## TiCo2Al3 [P4/mmm]
DFT (PBEsol) results
volume: 12.7 Å³/atom

## trigonal TiTa3Nb2C3 [P3m1, no. 156], V(Ta) (q = 0) defect (site 1 of 3), 36-atom cell
MS-PBEl results
density of states within about 0.4 eV of the Fermi level: 0.558 states/eV per atom

## tetragonal PtCu4 [I4/mmm, no. 139]
SevenNet-l3i5 (machine-learned potential) results
remark: doubtful: it relaxed to a cell whose proportions differ from the given one's by over 8%; without LO-TO splitting
highest zone-center phonon frequency: 259 cm-1

## Mo4S5Se2Te, Sb(Se) defect (site 2 of 2) in a sheet, 1 in 8
DFT (PBEsol) results
remark: doubtful
electron affinity: 5.02 eV

## orthorhombic Y2RhPt5 [Pbam, no. 55], V(Rh) (q = 0) defect, 32-atom cell, from the pure elements
PET-MAD-S 1.6 (machine-learned potential) results
formation energy: 0.92 eV

## In3Al2Ga2P2As5 [Cm]
DFT (PBEsol) results
longitudinal speed of sound in a polycrystal: 4.898 km/s
transverse speed of sound in a polycrystal: 2.739 km/s
elastic Debye temperature: 313.9 K
hole mass (harmonic mean over directions): 0.122 m_e

## CsK2At3 [P-3m1], (10-10) surface, 9.0 Å film
r2SCAN meta-GGA results
ionization energy: 4.67 eV

## cubic aluminium nitride [F-43m, no. 216], Pd(Al) defect, 1 in 27
PET-OMat-S (machine-learned potential) results
substitution energy: 7.09 eV

## Mg6RhBi2 [P-62m], (10-10) surface, 14.0 Å film
DFT (PBEsol) results
work function: 3.68 eV

## orthorhombic CrRu2Pt3 [Amm2, no. 38]
r2SCAN meta-GGA results
density of states within about 0.4 eV of the Fermi level: 1.047 states/eV per atom

## monoclinic MgAg5Ga6(010) slab [C2/m, no. 12], 13.2 Å film
DFT (PBEsol) results
density of states within about 0.2 eV of the Fermi level: 0.373 states/eV per atom

## CsCl-type LaIn
HSE06 hybrid DFT results
density of states within about 0.4 eV of the Fermi level: 0.431 states/eV per atom

## tetragonal ScPdIn5 [P4/mmm, no. 123], Hf(Sc) defect, 1 in 4
r2SCAN meta-GGA results
lattice constant a: 4.641 Å
lattice constant c: 7.223 Å
mean distance from the doped site to its 14 nearest neighbours: 3.236 Å
change in volume per atom: -0.352 %

## γ-titanium monoaluminide [P4/mmm, no. 123], Mn(Al) defect, 1 in 16
r2SCAN+rVV10 results
substitution energy: 1.15 eV

## SrCa2YPt [P4/mmm], neutral Ca vacancy (site 2 of 2), 30-atom cell, from the pure elements
r2SCAN+D3(BJ)-ATM results
remark: doubtful: it includes the strain energy of another functional's geometry
formation energy: 1.55 eV

## Mg2RhCoSb2 [Ibam]
HSE06 hybrid DFT results
net magnetic moment: 0.26 μB/atom